With r2SCAN+rVV10, we obtain for monoclinic In2Te3 (space group C2/m) a d_NN(In–Te) of 2.80 Å.

Calculations on cubic (NH4)2NaRh(NO2)6 (space group Fm-3) with r2SCAN meta-GGA yield a d_NN(N–H) of 1.02 Å, a d_NN(N–O) of 1.24 Å, a d_NN(Rh–N) of 2.06 Å and a d_NN(Na–O) of 2.79 Å.